Simulation summary

Within HISS, substitutional cobalt on the germanium site (Co$_{Ge}$) in rutile GeO$_2$ (total magnetization (μB): 1 for q = 0, 0 for q = -1) (remark: such values missed their lab check) is found to have a FWHM at 0 K of the luminescence from electron capture by a centre of charge 0 of 0.59 eV.

Within HISS, substitutional potassium on the gallium site (K$_{Ga}$) in beta-Ga$_2$O$_3$ (C2/m, #12) (Ga site surrounded by 6 O atoms averaging 2.00 Å away, m$_{tot}$(q = +1) = 1 μB, m$_{tot}$(q = 0) = 0 μB) (remark: the same atoms are lower as another defect; such values missed their lab check) is found to have a FWHM at 0 K of the luminescence from electron capture by a centre of charge +1 of 0.59 eV.

C on Si's site next to interstitial Cl in diamond cubic Si (Fd-3m) (net spin 1 μB at charge 0 and 0 μB at charge -1, in a metastable form at charge -1) was studied in DD-r2SCAN (remark: one charge would lose its carrier to a band; such values missed their lab check), where its photoluminescence linewidth at 0 K for recombination of a valence-band hole with the defect in charge state -1 equals 0.16 eV.

Within DD-r2SCAN, substitutional gold on the titanium site (Au$_{Ti}$) in rutile TiO$_2$ (spin-polarized, total moment 1 μB at charge state -2 and 0 μB at charge state -3, not the lowest-energy structure but a metastable one at charge state -2) (remark: depends on the cell's size; the host also self-traps holes; a lower state was found; such values missed their lab check) is found to have a photoluminescence linewidth at 0 K for recombination of a valence-band hole with the defect in charge state -3 of 0.42 eV.

Substitutional germanium on the aluminum site complexed with a missing oxygen atom (Ge$_{Al}$–v$_{O}$) in corundum (Al$_2$O$_3$) (total magnetization (μB): 1 for q = +2, 0 for q = +1) was studied in HISS (remark: one charge is never the lowest (negative U); such values missed their lab check), where its FWHM at 0 K of the luminescence from electron capture by a centre of charge +2 equals 0.66 eV.

Within r²SCAN, substitutional beryllium on the aluminum site complexed with a missing nitrogen atom (Be$_{Al}$–v$_{N}$) in wurtzite AlN (P6$_3$mc, #186) (total magnetization (μB): 1 for q = +1, 0 for q = 0) (remark: such values missed their lab check) is found to have a FWHM at 0 K of the luminescence from electron capture by a centre of charge +1 of 0.57 eV.

Within HSE06, Ti on Hf's site next to a vacancy of O in monoclinic HfO2 (P21/c) (on the O site with 4 Hf neighbours at a mean 2.20 Å, net spin 1 μB at charge -1 and 2 μB at charge -2) (remark: the host also self-traps holes; such values missed their lab check) is found to have a photoluminescence linewidth at 0 K for recombination of a valence-band hole with the defect in charge state -2 of 0.50 eV.

Os on Cd's site in zinc-blende CdTe (F-43m) (net spin 1 μB at charge +1 and 2 μB at charge 0) was studied in HSE06 (remark: the spin is unsure; such values missed their lab check), where its FWHM at 0 K of the luminescence from electron capture by a centre of charge +1 equals 0.11 eV and its photoluminescence linewidth at 0 K for recombination of a valence-band hole with the defect in charge state 0 equals 0.10 eV.

Substitutional tungsten on the indium site (W$_{In}$) in cubic InP (F$\bar{4}$3m, #216) (total magnetization (μB): 2 for q = +1, 1 for q = 0) was studied in HISS (remark: such values missed their lab check), where its FWHM at 0 K of the luminescence from electron capture by a centre of charge +1 equals 0.12 eV and its photoluminescence linewidth at 0 K for recombination of a valence-band hole with the defect in charge state 0 equals 0.12 eV.

Substitutional zinc on the yttrium site (Zn$_{Y}$) in C-type Y$_2$O$_3$ (6-fold O-coordinated Y site, mean distance 2.28 Å, total magnetic moment 3 μB for q = +2 and 2 μB for q = +1, metastable configuration for q = +2) was studied in HSE06 (remark: the same atoms are lower as another defect; such values missed their lab check), where its FWHM at 0 K of the luminescence from electron capture by a centre of charge +2 equals 0.56 eV.

Substitutional calcium on the gallium site complexed with substitutional phosphorus on the nitrogen site (Ca$_{Ga}$–P$_{N}$) in wurtzite GaN (spin-polarized, total moment 0 μB at charge state +3 and 1 μB at charge state +2, not the lowest-energy structure but a metastable one at charge state +3) was studied in DD-r2SCAN (remark: it has rearranged away from the named sites; one charge is never the lowest (negative U); the same atoms are lower as another defect; such values missed their lab check), where its FWHM at 0 K of the luminescence from electron capture by a centre of charge +3 equals 0.39 eV.

Substitutional sulfur on the oxygen site complexed with hydrogen at an interstitial site (S$_{O}$–H$_{i}$) in alpha-quartz SiO$_2$ (P3$_2$21, #154) (spin-polarized, total moment 1 μB at charge state 0 and 0 μB at charge state -1, not the lowest-energy structure but a metastable one at charge state 0) was studied in r²SCAN (remark: one charge is never the lowest (negative U); such values missed their lab check), where its FWHM at 0 K of the luminescence from electron capture by a centre of charge 0 equals 0.53 eV and its photoluminescence linewidth at 0 K for recombination of a valence-band hole with the defect in charge state -1 equals 0.53 eV.

Substitutional palladium on the zirconium site (Pd$_{Zr}$) in monoclinic ZrO$_2$ (total magnetization (μB): 0 for q = 0, 1 for q = -1) was studied in r²SCAN (remark: the host also self-traps holes; such values missed their lab check), where its photoluminescence linewidth at 0 K for recombination of a valence-band hole with the defect in charge state -1 equals 0.53 eV.

A carbon-on-silicon antisite defect complexed with substitutional fluorine on the carbon site (C$_{Si}$–F$_{C}$) in 4H-SiC (hk pair with h on the Si sublattice and k on the C sublattice, net magnetic moment 1 μB when the charge is 0 and 0 μB when it is -1) was studied in r²SCAN (remark: such values missed their lab check), where its photoluminescence linewidth at 0 K for recombination of a valence-band hole with the defect in charge state -1 equals 0.55 eV.

Substitutional antimony on the lanthanum site (Sb$_{La}$) in hexagonal La$_2$O$_3$ (spin-polarized, total moment 1 μB at charge state -1 and 0 μB at charge state -2, not the lowest-energy structure but a metastable one at charge state -1) was studied in HISS (remark: one charge is never the lowest (negative U); the host also self-traps holes; such values missed their lab check), where its photoluminescence linewidth at 0 K for recombination of a valence-band hole with the defect in charge state -2 equals 0.43 eV.

Within r²SCAN, interstitial B in C (Fd-3m) (net spin 1 μB at charge 0 and 0 μB at charge -1) (remark: the same atoms are lower as another defect; may be a broken-symmetry spin state; it has rearranged away from the named sites; such values missed their lab check) is found to have a FWHM at 0 K of the luminescence from electron capture by a centre of charge 0 of 0.31 eV and a photoluminescence linewidth at 0 K for recombination of a valence-band hole with the defect in charge state -1 of 0.29 eV.